Calculations on DyCuAs2 (space group P4/nmm) with r2SCAN yield a N(EF) of 0.21 per eV per atom.
Calculations on Eu2CrO3 (space group Immm) with r2SCAN+U yield a N(EF) of 0.68 per eV per atom.
Calculations on tetragonal Nb6WFe intermetallic (space group I4/mmm) with r2SCAN yield a N(EF) of 0.75 per eV per atom.
Calculations on tetragonal LiCe2Ir4Si3 (lithium cerium iridium silicide) (space group P-4m2) with r2SCAN yield a N(EF) of 0.98 per eV per atom.
Calculations on tetragonal Ni14ZnSn intermetallic (space group P4/mmm) with r2SCAN yield a N(EF) of 1.06 per eV per atom.
With r2SCAN, we obtain for CoPdSb (space group P4/nmm) a N(EF) of 0.23 per eV per atom.
With r2SCAN, we obtain for SrCuSi2 (space group P21/m) a N(EF) of 0.25 per eV per atom.
With r2SCAN, we obtain for Pd3Ag5 (space group Cmmm) a N(EF) of 0.28 per eV per atom.
With r2SCAN, we obtain for LaMn4Ga8 (space group I4/mmm) a N(EF) of 0.44 per eV per atom.
With r2SCAN, we obtain for tetragonal NbVRu intermetallic (space group P4/nmm) a N(EF) of 0.72 per eV per atom.
With r2SCAN+rVV10, we obtain for rhombohedral Pd3AuBi6Sb2 (palladium gold bismuth antimonide) (space group R-3) a N(EF) of 0.39 per eV per atom.
With r2SCAN, we obtain for orthorhombic Sc5PdPt2 intermetallic (space group Pbam) a N(EF) of 0.66 per eV per atom.